Simulation summary

Crystal & Space group & Functional & Computed minimum direct energy gap [eV] \\
\hline
SbOCl₂Br & C2/m, monoclinic & rVV10 & 0.636 \\